{"formula": "interstitial N₂ molecule in amorphous In-Ga-Zn oxide (In:Ga:Zn = 5:1:3)", "xc": "r²SCAN", "remark": "a learned potential made the glass; not checked against measurements; a lower hop is often missed; one hop doesn't show how mobile it is", "standard deviation across sites next to voids of the minimum single-jump diffusion barrier of N₂ (q = 0) [eV]": 0.78}
{"formula": "an interstitial N2 molecule in amorphous In-Ga-Zn oxide (In:Ga:Zn = 1:3:2)", "xc": "HSE06", "remark": "a learned potential made the glass; not checked against measurements; a lower hop is often missed; one hop doesn't show how mobile it is", "standard deviation across sites next to voids of the minimum single-jump diffusion barrier of N₂ (q = 0) [eV]": 0.91}
{"formula": "interstitial N₂ in amorphous In-Ga-O (In:Ga = 3:1)", "xc": "DD-PBE0", "remark": "a learned potential made the glass; not checked against measurements; a lower hop is often missed; one hop doesn't show how mobile it is", "standard deviation across sites next to voids of the minimum single-jump diffusion barrier of N₂ (q = 0) [eV]": 1.01}
{"formula": "interstitial N₂ molecule in amorphous In-Ga-Zn oxide (In:Ga:Zn = 2:2:1)", "xc": "HSE06", "remark": "a learned potential made the glass; not checked against measurements; a lower hop is often missed; one hop doesn't show how mobile it is; the sites that gave a value needn't be typical", "standard deviation across sites next to voids of the minimum single-jump diffusion barrier of N₂ (q = 0) [eV]": 0.54}
{"formula": "an interstitial O2 molecule in amorphous InGaZnO4 of low density (5.24 g/cm³)", "xc": "HISS", "remark": "a learned potential made the glass; not checked against measurements; only 4 of 8 sites gave a value; it may sooner change its charge at most sites; a lower hop is often missed; one hop doesn't show how mobile it is; the sites that gave a value needn't be typical", "standard deviation across sites next to voids of the minimum single-jump diffusion barrier of O₂ (q = 0) [eV]": 0.76}